First-principles data

wurtzite GaN with Mg on 12.5% of the cation sites and Ge on 12.5% of the cation sites, stress-free, one quasi-random Ga36Mg6Ge6N48 cell; r²SCAN+rVV10; effective CN of Ga 3.9; mean bond length of gallium atoms 1.942 Å; effective CN of Ge 3.9; mean bond length of germanium atoms 1.880 Å; effective CN of Mg 4.0; mean bond length of magnesium atoms 2.036 Å
bare C54-TiSi2(001), reaction [C5H7O2]* + Ru(tmm)(CO)3 → [C5H7O2]Ru(tmm)(CO)2* + CO (Ru(tmm)(CO)3 = tricarbonyl(trimethylenemethane)ruthenium) at a full inhibitor layer of acetylacetone (enol) (bound by Hacac → C5H7O2* + H*; 2.6 per nm²), less one molecule per cell,, 1.57 nm² cell, gas at 10 Pa; transition-state theory on optB88-vdW//r²SCAN+rVV10 (remark: not checked against measurements; an upper limit; assumes that the by-product leaves freely; from a constrained structure, not a true saddle; the final products' energy is unknown; the slab has a lower form; the top may be a constrained point on the way into the layer; with estimated vibrations); log10 of the net rate per site in s⁻¹ at 150 °C, for this reaction in the absence of competing ones -9.0; log10 of the net rate per site in s⁻¹ at 250 °C, for this reaction in the absence of competing ones -5.1; log10 of the net rate per site in s⁻¹ at 350 °C, for this reaction in the absence of competing ones -4.4
a-SiO2 with OH:Si = 1:6 (Si36O75H6 cell), one CO molecule, lowest-energy site in one cell, centered 2.81 Å from the nearest atom of the pristine glass, shortest contact C–H 2.15 Å; PBE0-D3(BJ) on r²SCAN+rVV10 geometries (remark: not checked against measurements; the glass is a bond-switching model); dissolution energy (referenced to the free gas, negative if favorable) -0.33 eV
low-density a-InGaZnO4 model with ρ = 5.53 g·cm⁻³, In atom (bonded to 6 O at 2.10 to 2.40 Å), non-defective cell, melt-quench realization 3; r²SCAN (remark: such values missed their lab check, which had only other elements; a learned potential made the glass); QCC C_Q for In-115 181 MHz; electric-field-gradient (EFG) asymmetry η 0.70
uncovered Au(111) surface, etch step HBr(g) → Br (on 3 Au) + H (on 1 Au) (HBr breaking its H-Br bond), A = 1.16 nm² per surface cell; r²SCAN+rVV10; ZPE correction to the activation energy from the adsorbed state -0.03 eV; difference in zero-point vibrational energy between the transition state and the separated reactants -0.03 eV; ΔZPE of adsorption before reaction 0 eV; ΔZPE of reaction (separated reactants → product) 0.01 eV
amorphous In-Ga-Zn-O (In:Ga:Zn = 10:1:1), In atom (bonded to 5 O; 2.34 Å from the defect) at an O vacancy (charge +2; the missing O was bonded to 3 In; nearest metals In at 2.3 Å, In at 2.3 Å, In at 2.5 Å, In at 3.1 Å and In at 3.2 Å); r²SCAN (remark: such values missed their lab check, which had only other elements; a learned potential made the glass); QCC C_Q for In-115 124 MHz; electric-field-gradient (EFG) asymmetry η 0.89
stack of SiO2 on Si0.75Ge0.25(110) strained to Si, at interface 1; TASK (remark: one small model of the interface; the same calculation in HSE06 missed its lab check); valence-band offset between Si0.75Ge0.25 and amorphous SiO2, positive when the Si0.75Ge0.25 VBM is higher 3.56 eV; conduction band offset, EC(a-SiO2) − EC(Si0.75Ge0.25) 4.12 eV
amorphous In-Ga-Zn oxide (In:Ga:Zn = 1:3:6), O atom (neighbours Zn at 1.86 Å (which has 4 O), Zn at 1.89 Å (3 O), Zn at 1.90 Å (4 O); 2.72 Å from the defect) at an O vacancy holding one H (charge 0; as H on metal; the missing O was bonded to 4 Zn; nearest metals Zn at 2.0 Å, Zn at 2.0 Å, Zn at 2.0 Å, Zn at 2.2 Å and Zn at 3.2 Å); LAK on r²SCAN geometries (remark: not checked against measurements; a learned potential made the glass; it may ionize in a larger cell; this form is never the stable one in HSE06); A_iso(¹⁷O) -37.4 MHz; principal ¹⁷O HFCC (smallest in magnitude) -28.9 MHz; principal ¹⁷O hyperfine coupling constant of intermediate magnitude -29.2 MHz; largest-magnitude principal component of the oxygen-17 hyperfine interaction -54.1 MHz
wurtzite AlN with Er on 41.7% of the cation sites, stress-free, one quasi-random Al28Er20N48 cell, single domain; r²SCAN+rVV10; clamped-ion e33 -0.51 C m⁻²; ion-relaxation contribution to e33 2.74 C m⁻²; C33 (clamped-ion) 339 GPa
fluorinated α-Al2O3(0001) with 15.3 F/nm², reaction Al* + 3 F* + Sn(acac)2(g) → Al vacancy + AlF2(acac)(g) + SnF(acac)(g) at a top Al atom (originally bonded to 3 O and 3 F), A = 1.37 nm² per surface cell; rev-vdW-DF2//r²SCAN+rVV10 (remark: r2SCAN+rVV10 missed its lab check on which materials etch); overall reaction energy per atom removed 2.71 eV
Mo3Al (space group Pm-3n), F interstitial migration; PBEsol on rescaled r²SCAN geometries (remark: not checked against measurements); migration barrier for 3D diffusion without ZPE correction 0.25 eV; migration energy Em for three-dimensional diffusion including r2SCAN ZPE 0.22 eV
gaseous Ir(CO)2, name: dicarbonyliridium; PBE0-D3(BJ)//ωB97X-D3(BJ) (remark: not checked against measurements); vertical ionization potential 8.45 eV; EA_ad 2.04 eV; anion vertical electron detachment energy (VEDE) 2.57 eV
the gas-phase reaction PH2(OtBu) → PH2 + OtBu; a collision-limit estimate on ωB97M-V//PBE0-D3(BJ) (remark: not checked against measurements); common logarithm of an upper bound on the high-pressure-limit rate constant in s⁻¹ at 200 °C -17.7; common logarithm of an upper bound on the high-pressure-limit rate constant in s⁻¹ at 300 °C -11.3; common logarithm of an upper bound on the high-pressure-limit rate constant in s⁻¹ at 400 °C -6.8
a-SiO2 with a surface OH coverage of 4.1 per nm², reaction [C4H10O3P]* + Mo(CO)6 → [C4H10O3P]Mo(CO)5* + CO at a full inhibitor layer of butylphosphonic acid (bound by BuPO3H2 + OH* → PC4H10O3* + H2O; 3.4 per nm²), slab cell with a surface area of 1.45 nm²; r²SCAN+rVV10 (remark: not checked against measurements; one patch of a glass that a learned potential made; the slab has a lower form); ΔEr for forming the adsorbed products from the non-interacting reactants 0.43 eV
C substituting for one Si atom at a depth of 0.5 Å in Si-terminated tetragonal WSi2(112), C does not stay on-site when relaxed; r²SCAN+rVV10 on rescaled rev-vdW-DF2 geometries (remark: the same calculation in rev-vdW-DF2 missed its lab check on pure metals); substitutional defect formation energy (μ_C from gaseous CH4 minus 2 H2, μ_Si from bulk solid Si) 3.41 eV; ΔE_seg (this site minus the equivalent site at 4.4 Å depth) -1.49 eV
MgCl⁻ formation by electron attachment to gas-phase MgFCl with loss of a neutral fluorine atom; ωB97M-V//ωB97X-D3(BJ) (remark: not checked against measurements); thermochemical reaction threshold ΔE(0 K) 4.37 eV